Simulation summary

crystal & space group & system & method & remark & result & observed \\
\hline
monoclinic W$_3$S$_4$Te$_2$ & Cm & nanosheet, 2 layers & rVV10 & doubtful & ionization energy 3.69 eV & - \\
FeLa$_{2}$O$_{6}$Sn & R$\bar{3}$ & - & hybrid DFT (HSE06) & not the ground state & magnetic moment 0.40 μB per atom & - \\
rhombohedral Na$_2$BeGeCl$_6$ & R3 & - & DFT-PBEsol & - & electron effective mass 1.29 electron masses & - \\
Sc2PtSn & P4/mmm & (110) surface, 6.9 Å film & vdW-DF & - & calculated band gap 0.00 eV & - \\
cubic Mn$_2$CoAl intermetallic & F$\bar{4}$3m & point defect Pb$_\text{Al}$, 1 in 8 & DFT-PBEsol & doubtful & substitution energy 3.10 eV & - \\
monoclinic Sr2MnWO6 (strontium manganese tungsten oxide) & P21/c & neutral missing Sr atom, 40-atom supercell & HSE12 & not the ground state & calculated widest gap near the Fermi level 1.136 eV; calculated gap between filled and empty levels 0.000 eV; net spin moment of the cell 18 μB; largest spin moment on one atom 4.340 μB & - \\
(010)-oriented orthorhombic Li$_3$BrI$_2$ surface & Imm2 & 13.1 Å film & HSE12s & - & ionization energy 7.46 eV & - \\
BaSr5O6 & C2/m & (010) surface, 16.5 Å film & SG4 & - & ionization energy 2.94 eV & - \\
Mg2AuAg & P4/mmm & neutral Ag vacancy, 32-atom cell, from the pure elements & DFT (r2SCAN) & - & formation energy 0.47 eV & - \\
tetragonal manganese gallium silicide (MnGaSi) & I4/mmm & - & hybrid DFT (HSE06) & - & density of states within about 0.2 eV of the Fermi level 0.209 states/eV per atom & - \\
stibnite (Sb$_2$S$_3$) & - & nanosheet, 1 layer & DFT (LDA) & - & electron affinity 4.44 eV & - \\
orthorhombic strontium tin oxide (SrSnO$_3$) & C222$_1$ & point defect N$_\text{O}$ (site 1 of 4), 1 in 24 & SevenNet-l3i5 (machine-learned potential) & - & substitution energy 4.64 eV & - \\
triclinic tantalum sulfide (Ta$_3$S$_5$) & P1 & point defect Cl$_\text{S}$ (site 7 of 10), 1 in 20 & DFT (r2SCAN) & - & lattice constant a 5.789 Å; lattice constant b 7.172 Å; lattice constant c 7.902 Å; mean distance from the doped site to its 3 nearest neighbours 2.529 Å; change in volume per atom 0.283 % & - \\
hexagonal Pd$_6$Ge$_2$S & P$\bar{6}$2m & - & hybrid DFT (HSE06) & - & density of states within about 0.2 eV of the Fermi level 0.281 states/eV per atom & - \\
L12-ordered CrPt$_3$ & - & point defect Ge$_\text{Pt}$, 4.17% Ge & DFT-PBEsol & - & density of states within about 0.4 eV of the Fermi level 0.958 states/eV per atom; spin polarisation near the Fermi level 66.97 %; net spin moment of the cell 23.19 μB; largest spin moment on one atom 2.874 μB & - \\
Gd2S3-type Y$_2$O$_3$ & - & - & hybrid DFT (HSE06) & - & calculated smallest direct gap 4.321 eV & Y2O3 (Ia-3): band gap = 5.6 eV (approximate value) \\